First-principles data

Formula, Space group, Theory, "Near-Fermi-level density of states (DOS, window half-width ≈ 0.2 eV) [states/eV per atom]", Fermi-surface average of vF [10⁵ m/s]
ScZrRuFe, F4̄3m, DFT (LDA), 0.836, 3.727
NiNbTe, P3m1, DFT-HSE06, 0.637, 3.778